First-principles data

We ran r²SCAN on indium-site tin in AlInPd₄La₂ [P3̄m1] (site fraction 1/4) and found that its lattice constant a is 4.547 Å, its cell length c is 9.609 Å, its avg. dopant–NN distance (6 neighbors) is 2.727 Å and its per-atom volume change ΔV/V0 is 0.173 %.
When silver-site cobalt in AgNCO [P2₁/m] (site fraction 1/8) is calculated with r2SCAN+D3(BJ), the lattice constant a is 3.303 Å, the b-axis lattice constant is 6.037 Å, the cell length c is 5.626 Å, the avg. dopant–NN distance (2 neighbors) is 1.883 Å and the per-atom volume change ΔV/V0 is -1.686 %.
When selenium-site iodine (site 1 of 4) in Sn₂TiS₂Se₄ [Cm] (site fraction 1/12) is calculated with r2SCAN+D3(BJ), the lattice constant a is 14.00 Å, the b-axis lattice constant is 3.696 Å, the cell length c is 9.050 Å, the avg. dopant–NN distance (3 neighbors) is 3.037 Å and the per-atom volume change ΔV/V0 is 3.017 %.
We ran r²SCAN on Y substituting for Sr in SrPtPd2As [C2/m] (1 in 6) and found that its lattice constant a is 8.348 Å, its b-axis lattice constant is 8.345 Å, its cell length c is 5.568 Å, its avg. dopant–NN distance (16 neighbors) is 3.290 Å and its per-atom volume change ΔV/V0 is -0.966 %.
We ran r²SCAN on Sn substituting for Mg in SrMgAu2Ga2 [P-3m1] (1 in 9) and found that its lattice constant a is 4.470 Å, its cell length c is 7.445 Å, its avg. dopant–NN distance (12 neighbors) is 3.013 Å and its per-atom volume change ΔV/V0 is 0.240 %.
We ran GGA-PBEsol on NaCl-type TmSb and found that its lattice constant a is 6.122 Å, its density is 8.417 g/cm³, its mean nearest-neighbour (NN) spacing is 3.061 Å and its minimum interatomic distance is 3.061 Å. Measurements on it find a = 6.083 Å (NaCl type).
When cobalt-site copper (site 2 of 4) in AlCo [P3m1] (25% Cu doping) is calculated with GGA-PBEsol, the lattice constant a is 2.671 Å, the cell length c is 16.35 Å, the avg. dopant–NN distance (12 neighbors) is 2.577 Å and the per-atom volume change ΔV/V0 is 0.966 %.
When ZrIBr [Cm] is calculated with r2SCAN+D3(BJ) (remark: doubtful: two programs disagree under rVV10), the lattice constant a is 15.02 Å.
We ran r²SCAN on phosphorus-site arsenic in HfP₂S₆ [Fdd2] (site fraction 1/8) and found that its lattice constant a is 8.081 Å, its b-axis lattice constant is 11.56 Å, its cell length c is 21.79 Å, its avg. dopant–NN distance (4 neighbors) is 2.213 Å and its per-atom volume change ΔV/V0 is 1.978 %.
When AlZn₂Hf₅ [Fmmm] is calculated with r²SCAN, the lattice constant a is 6.099 Å, the b-axis lattice constant is 6.101 Å, the cell length c is 16.33 Å, the density is 11.48 g/cm³, the mean nearest-neighbour (NN) spacing is 2.929 Å and the average distance from Al to its 12 nearest neighbors is 3.049 Å.
We ran r²SCAN on aluminum-site cadmium (9-fold site) in Al₅Pd [I4/mcm] (site fraction 1/40) and found that its lattice constant a is 6.385 Å, its cell length c is 9.944 Å, its avg. dopant–NN distance (9 neighbors) is 2.856 Å and its per-atom volume change ΔV/V0 is 0.609 %.
When Al₂NbTi₃C₂ [P3m1] is calculated with r²SCAN, the lattice constant a is 3.059 Å and the cell length c is 13.83 Å.
When ruthenium-site bismuth in Ru₂B₃ [P6₃/mmc] (site fraction 1/16) is calculated with r²SCAN, the lattice constant a is 2.938 Å, the cell length c is 12.96 Å, the avg. dopant–NN distance (7 neighbors) is 2.438 Å and the per-atom volume change ΔV/V0 is 3.560 %.
We ran r²SCAN on AuSc₄SeS₂ [P2/m] and found that its lattice constant a is 6.535 Å, its b-axis lattice constant is 3.707 Å and its cell length c is 6.707 Å.
We ran HSE06+D3 on PtSn₂S₄Se₂ [Cm] and found that its lattice constant a is 18.89 Å, its b-axis lattice constant is 3.658 Å, its cell length c is 5.988 Å, its density is 5.768 g/cm³, its mean nearest-neighbour (NN) spacing is 2.484 Å and its angle β between the conventional lattice vectors a and c is 90.86 deg.
We ran r²SCAN on NaBTiO₄ [I4̄] and found that its lattice constant a is 4.922 Å and its cell length c is 7.281 Å.